* Sr3V2O8 in R-3m: DFT-r2SCAN ΔE_f -3.12 eV per atom
* tetragonal chromium oxide trifluoride in P4_1: r2SCAN+U ΔE_f -2.27 eV per atom